DFT (r2SCAN) run on hydrogen interstitial defect in amorphous In-Ga-Zn oxide of metal composition In:Ga:Zn = 5:1:6, q = -1, H–Zn = 1.56 Å, H–In = 2.03 Å, nearest O at 2.35 Å from H (remark: a learned potential made the glass; this method's wavenumbers just missed their lab check) finished: highest-frequency H vibrational mode (harmonic) = 1815 cm⁻¹, net Bader charge of H = -0.41 e
rev-vdW-DF2 run on the reaction CF3C(O)CC(O)CF(O)O* → CF3C(O)CCO* + OCFO* on Cu(111) (remark: this method missed its lab check) finished: barrier height from the adsorbed reactant to the transition state = 0.50 eV
r2SCAN+rVV10 run on SO2 on the 2×1 reconstructed Si(100) surface terminated by one Cl per dimer atom, molecular adsorption, coverage 0.85 nm⁻² (remark: at best metastable, as a reacted form is lower in r2SCAN+rVV10) finished: surface deformation energy = 0.00 eV, deformation energy of the adsorbate = 0.00 eV, interaction energy of the deformed adsorbate and surface = -0.20 eV, nonlocal vdW term of the adsorption energy = -0.11 eV, zero-point vibrational energy difference upon adsorption = 0.02 eV, highest harmonic vibrational frequency of the adsorbate = 1360 cm⁻¹
DFT (PBEsol) run on carbon-doped Hf0.5Zr0.5O2, orthorhombic, space group Pbcn (No. 60), 6.25% cation-site doping, σ = 0, single SQS configuration, Hf15Zr15C2O64 (remark: not checked against measurements) finished: minimum pseudocubic lattice parameter = 4.893 Å, intermediate pseudocubic lattice constant = 5.222 Å, longest cell edge in the pseudocubic setting = 5.738 Å